Simulation summary

GeZrO4 in No. 115 by DFT (PBE) (remark: doubtful) => hole effective mass (harmonic mean over directions) 1.629 m0
ordered W0.5Mo0.5O3 in No. 103, +1% equibiaxial strain in (110) by DFT (PBEsol) (remark: doubtful) => hole effective mass (harmonic mean over directions) 3.517 m0
Pb3HfSn2O9 in No. 65, under 6 GPa by DFT (PBEsol) => hole effective mass (harmonic mean over directions) 0.542 m0
scandium(III) phosphate (ScPO4) in No. 82, +2.4% equibiaxial strain in (001) by r2SCAN meta-GGA (remark: doubtful) => hole effective mass (harmonic mean over directions) 2.041 m0
MgCd2ZnS4 in No. 156 by r2SCAN+D3(BJ) => hole effective mass (harmonic mean over directions) 0.515 m0
B2NP in No. 25, under 0.5 GPa by PBE+D3(BJ) => hole effective mass (harmonic mean over directions) 0.478 m0
Sr2HfSnO6 in No. 123, under 6 GPa by DFT (PBE) (remark: doubtful) => hole effective mass (harmonic mean over directions) 1.243 m0
Zn3SSe2 in Cmc21, -4.5% biaxial strain in the (100) plane, other dimensions held by GLLB-SC => hole effective mass (harmonic mean over directions) 0.377 m0